SiMe4 adsorbed on a free sheet of graphene, molecular adsorption, coverage 0.77 nm⁻² by r²SCAN+rVV10 => min. nonbonded d(H···C), H in adsorbate, C in surface 2.78 Å